Computed values

CaAg2(CO3)2 (P-3) by r²SCAN+rVV10 (remark: has imaginary modes) → most imaginary phonon frequency -28 cm^-1, frequency of the highest phonon mode 1511 cm^-1, maximum longitudinal phonon frequency at the Gamma point 1511 cm^-1
monoclinic Sn2P2O12S (Cc, no. 9) by DFT-r2SCAN (remark: has imaginary modes) → most imaginary phonon frequency -46 cm^-1, frequency of the highest phonon mode 1286 cm^-1, maximum longitudinal phonon frequency at the Gamma point 1286 cm^-1